Computed values

Crystal; Symmetry; Case; Functional; Remark; Result
orthorhombic C₃Ca₂; Pnnm; -; TASK; -; directional harmonic mean hole mass ⟨1/mh*⟩⁻¹ 1.329 mₑ
BeMgGe2N4; Ama2; -; GGA-PBEsol; -; directional harmonic mean hole mass ⟨1/mh*⟩⁻¹ 0.915 mₑ
MgTi3O6; R-3; -; r2SCAN+rVV10; doubtful: the gap is so narrow that the bands may be inverted; directional harmonic mean hole mass ⟨1/mh*⟩⁻¹ 1.705 mₑ
tetragonal ordered Cs₀.₅Rb₀.₅SrSb; P4mm; -; PBEsol+D3(BJ); -; directional harmonic mean hole mass ⟨1/mh*⟩⁻¹ 0.763 mₑ
Cs4SnPb3Br12; I4/m; -; GGA-PBEsol; -; "directional harmonic mean hole mass ⟨1/mh*⟩⁻¹ 0.167 mₑ; CsPbBr₃–CsSnBr₃ mixing energy (P4/mbm endmembers as reference) 0.958 meV per atom"
zircon-type O₄ScV; -; -; rSCAN; -; directional harmonic mean hole mass ⟨1/mh*⟩⁻¹ 3.530 mₑ
tetragonal Br₄Cl₂Cs₂KMo; I4/mmm; -; r²SCAN; doubtful; directional harmonic mean hole mass ⟨1/mh*⟩⁻¹ 2.913 mₑ
monoclinic Ac₂GeI₂; C2/m; -; TASK; doubtful; directional harmonic mean hole mass ⟨1/mh*⟩⁻¹ 0.823 mₑ
monoclinic C₃GaGe₂NSi; Pm; -; TASK; -; directional harmonic mean hole mass ⟨1/mh*⟩⁻¹ 0.536 mₑ
monoclinic CdNa₂S₃SeSi; Cm; -; TASK; -; directional harmonic mean hole mass ⟨1/mh*⟩⁻¹ 1.103 mₑ
Hf2S3Se; Pm; sheet, 1 layer; rVV10; doubtful: two programs disagree under rVV10; directional harmonic mean hole mass ⟨1/mh*⟩⁻¹ 0.227 mₑ
rhombohedral AlGa₂O₆Sc; R3; -; DFT-LDA; -; directional harmonic mean hole mass ⟨1/mh*⟩⁻¹ 1.974 mₑ
rhombohedral AgF₆K; R3̄m; -; GGA-PBEsol; -; "directional harmonic mean hole mass ⟨1/mh*⟩⁻¹ 4.095 mₑ; GH 6.73 GPa; Hill-averaged Young's modulus 17.90 GPa; elastic stiffness constant C11 27.41 GPa; elastic stiffness constant C12 13.87 GPa"
Tl2ReBr6; C2/m; -; vdW-DF2; "not the ground state; doubtful"; directional harmonic mean hole mass ⟨1/mh*⟩⁻¹ 1.975 mₑ
rhombohedral CrS₂; R3m; -; rMGGAC; -; directional harmonic mean hole mass ⟨1/mh*⟩⁻¹ 1.525 mₑ
monoclinic ordered CsRb₂Au₃Sb₀.₅As₁.₅; Pm; -; r²SCAN; doubtful; directional harmonic mean hole mass ⟨1/mh*⟩⁻¹ 0.596 mₑ
tetragonal Cd₃Se₄Sn; I4̄2m; -; r²SCAN; -; directional harmonic mean hole mass ⟨1/mh*⟩⁻¹ 0.767 mₑ
WMo4S4Se6; Cm; sheet, 1 layer; r2SCAN+D3(BJ); -; directional harmonic mean hole mass ⟨1/mh*⟩⁻¹ 0.557 mₑ
tetragonal BiInPd₂Ti₂; I4̄2d; -; GGA-PBEsol; -; "directional harmonic mean hole mass ⟨1/mh*⟩⁻¹ 0.941 mₑ; GH 42.92 GPa; Hill-averaged Young's modulus 115.1 GPa; elastic stiffness constant C11 168.5 GPa; elastic stiffness constant C12 98.23 GPa"
monoclinic AgAu₂RbSe₂; C2/m; -; vdW-DF; doubtful: it relaxed to a cell whose proportions differ from the given one's by over 8%; "directional harmonic mean hole mass ⟨1/mh*⟩⁻¹ 0.566 mₑ; GH 8.76 GPa; Hill-averaged Young's modulus 22.55 GPa; highest Γ-point phonon frequency of the simulation cell 232.7 1/cm; RbAg₃Se₂–RbAu₃Se₂ mixing energy (P3̄m1 endmembers as reference) -17.00 meV per atom; polycrystalline Poisson's ratio ν (Hill average) 0.288"
Ag2Al2S3O; C2; -; GGA-PBEsol; -; "directional harmonic mean hole mass ⟨1/mh*⟩⁻¹ 1.855 mₑ; highest Γ-point phonon frequency of the simulation cell 906.0 1/cm"
MgZn3S2Te2; Pm; -; PBEsol+D3(BJ); -; directional harmonic mean hole mass ⟨1/mh*⟩⁻¹ 0.293 mₑ
orthorhombic Au₂Se₄SnSr; I222; -; GGA-PBEsol; -; directional harmonic mean hole mass ⟨1/mh*⟩⁻¹ 0.445 mₑ
orthorhombic ordered KAuSe₀.₂₅S₁.₇₅; Imm2; -; r²SCAN; -; "directional harmonic mean hole mass ⟨1/mh*⟩⁻¹ 2.082 mₑ; KAuSe₂–KAuS₂ mixing energy (P4/mbm endmembers as reference) 2.281 meV per atom"
rhombohedral AuBiCs₃Rb₂Sb; R3m; -; GGA-PBEsol; -; "directional harmonic mean hole mass ⟨1/mh*⟩⁻¹ 0.859 mₑ; GH 6.52 GPa; Hill-averaged Young's modulus 17.03 GPa; highest Γ-point phonon frequency of the simulation cell 159.7 1/cm; Cs₃Rb₂AuBi₂–Cs₃Rb₂AuSb₂ mixing energy (R3̄m endmembers as reference) 0.427 meV per atom; polycrystalline Poisson's ratio ν (Hill average) 0.306"
triclinic CuO₆Y₃; P1̄; -; PBEsol+U; doubtful; directional harmonic mean hole mass ⟨1/mh*⟩⁻¹ 1.268 mₑ
monoclinic ordered Mg₀.₅Zn₀.₂₅Cd₀.₂₅Te₀.₁₂₅S₀.₁₂₅Se₀.₇₅; Cm; -; r²SCAN; -; "directional harmonic mean hole mass ⟨1/mh*⟩⁻¹ 0.824 mₑ; Mg₂ZnCdSSe₃–Mg₂ZnCdTeSe₃ mixing energy (Cm endmembers as reference) 2.839 meV per atom"
monoclinic AlAs₂Ga₃In₂P₄; C2; -; optB88-vdW; -; directional harmonic mean hole mass ⟨1/mh*⟩⁻¹ 0.154 mₑ
Al4P2AsSb; P3m1; -; r²SCAN; -; directional harmonic mean hole mass ⟨1/mh*⟩⁻¹ 0.292 mₑ
orthorhombic C₂HfSi; Pmc2₁; -; r²SCAN; -; directional harmonic mean hole mass ⟨1/mh*⟩⁻¹ 0.444 mₑ
orthorhombic Cl₃LiZn; Cmc2₁; sheet, 2 layers; GLLB-SC; -; directional harmonic mean hole mass ⟨1/mh*⟩⁻¹ 4.654 mₑ
cubic PoS₃Sr₄; Pm3̄m; -; r²SCAN; -; "directional harmonic mean hole mass ⟨1/mh*⟩⁻¹ 0.417 mₑ; GH 29.36 GPa; Hill-averaged Young's modulus 72.07 GPa; highest Γ-point phonon frequency of the simulation cell 188.2 1/cm; SrPo–SrS mixing energy (Fm3̄m endmembers as reference) 127.2 meV per atom; polycrystalline Poisson's ratio ν (Hill average) 0.227"